DFT results

At the N12 level, the Ag4Au5Pt(110) surface in P4/mmm (thickness t = 8.1 Å) shows a computed band gap of 0.00 eV. According to hybrid DFT (HSE06), MnCrTi2O8 in Cm (remark: doubtful) has a computed band gap of 1.49 eV. According to SG4, the (001) surface of KICl2 in C2/c (13.0 Å film) has an ionization energy of 6.18 eV. At the hybrid DFT (HSE06) level, the Cr4GeC2As(11-20) surface in P-6m2 (thickness t = 5.9 Å) (remark: doubtful) shows a work function of 4.54 eV. At the GW (G0W0 from r²SCAN) level, Zn4MgS3Te2 in Cm shows a computed widest gap near the Fermi level of 1.678 eV and a computed gap between filled and empty levels of 1.678 eV. According to PET-OMat-S (machine-learned potential), MgLaRhGe2 in I-4m2 has a bulk modulus of 90 GPa. According to optB88-vdW, Mn_Mg in Sc3MgS in Pm-3m (1 of 8 replaced) has a spin polarisation near the Fermi level of -4.34 %, a net spin moment of the cell of 3.279 μB and a largest spin moment on one atom of 3.676 μB. At the DFT (PBEsol) level, the AcOCl(100) surface in P4/nmm (thickness t = 8.4 Å) shows an ionization energy of 5.31 eV. According to r²SCAN+SOC, Ti2ZrHfAs2 in Cmcm has a volume of 17.5 Å³/atom. According to hybrid DFT (HSE06), the Li2RbF3(100) surface in I4/mmm (thickness t = 5.8 Å) has a computed smallest direct gap of 7.396 eV. At the DFT (r2SCAN) level, Au_Zn in Sn2Zn2As3Sb in C2 (1 of 8 replaced) shows a computed gap between filled and empty levels of 0.000 eV. According to DFT (LDA), InTlB2O6 in R-3 has a computed band gap of 1.59 eV. According to HISS, the AuCsSe3(110) surface in C2/c (thickness t = 11.0 Å) has an ionization energy of 5.87 eV. At the hybrid DFT (HSE06) level, AlY6Te2 in P-62m shows a density of states within about 0.4 eV of the Fermi level of 0.988 states/eV per atom. According to DFT (r2SCAN), Zn_In (site 2 of 3) in Al2In3N3P2 in Cm (1 of 9 replaced) has a substitution energy of 0.18 eV. According to DFT (PBEsol), Cu2SrSiS4 in I-42m has a shear modulus (Hill average) of 21.72 GPa, a Young's modulus (Hill average) of 58.71 GPa, an elastic constant C11 of 118.3 GPa, an elastic constant C12 of 77.89 GPa and an elastic constant C13 of 58.37 GPa. According to hybrid DFT (HSE06), a (100)-oriented slab of InPd7 (around 8 Å in thickness) has a density of states within about 0.2 eV of the Fermi level of 0.677 states/eV per atom. At the DFT (LDA) level, the (10-10) surface of Mg3Y3IrPt2 in P-62m (18.9 Å film) shows a work function of 2.70 eV. At the DFT (r2SCAN) level, W substituting for Ag in B11 TiAg in P4/nmm (1 in 16) shows a lattice constant a of 2.905 Å, a lattice constant c of 8.098 Å, a mean distance from the doped site to its 12 nearest neighbours of 2.895 Å and a change in volume per atom of -0.301 %. According to DFT (r2SCAN), Cu_Ni (next to 8 Ni and 5 Si) in Ni3IrSi2 in Pmc2_1 (1 of 12 replaced) has a density of states within about 0.4 eV of the Fermi level of 0.263 states/eV per atom. At the hybrid DFT (HSE06) level, AgAuYCa in F-43m shows a density of states within about 0.4 eV of the Fermi level of 0.554 states/eV per atom. According to HSEsol, a neutral Se vacancy in Y8PtSe3S4 in R-3m (32-atom cell) has a density of states within about 0.4 eV of the Fermi level of 0.417 states/eV per atom. According to DFT (PBEsol), the Hf2N(010) surface in Pnnm (thickness t = 8.2 Å) has a density of states within about 0.2 eV of the Fermi level of 0.899 states/eV per atom. At the r²SCAN+D3(BJ)-ATM level, AlHf3N in Cmcm shows a density of states within about 0.4 eV of the Fermi level of 0.457 states/eV per atom. At the DFT (r2SCAN) level, the SnCd3Se4(100) surface in I-42m (thickness t = 12.5 Å) shows a computed smallest direct gap of 0.715 eV. According to hybrid DFT (HSE06), V_In[0] (next to 2 As and 2 Sb) in In2B2As3Sb in Cm (48-atom supercell, referenced to the pure elements) (remark: doubtful: it includes the strain energy of another functional's geometry) has a defect formation energy of -0.52 eV. According to r²SCAN+D3(BJ)-ATM, V_Br[0] in PdSe6Br2 in P-1 (27-atom supercell, referenced to the pure elements) has a defect formation energy of 2.28 eV. According to hybrid DFT (HSE06), the (0001) surface of AcAt3 in P63/m (4.9 Å film) has an electron affinity of 2.96 eV. At the DFT (r2SCAN) level, Zn4Ge4SiAs7 in P1 (close dopant pair) shows a shortest distance between the two Si atoms of 3.797 Å. At the r²SCAN+SOC level, NbTa2TiC4 in P4mm shows a density of states within about 0.2 eV of the Fermi level of 0.326 states/eV per atom. At the DFT (PBEsol) level, Au_Cu (next to 8 Cu and 4 Rh) in Cu5Rh2 in P-1 (1 of 20 replaced) shows a substitution energy of 0.15 eV. At the r²SCAN+rVV10 level, Na2AgAsS4 in I-4 shows a computed smallest direct gap of 1.594 eV.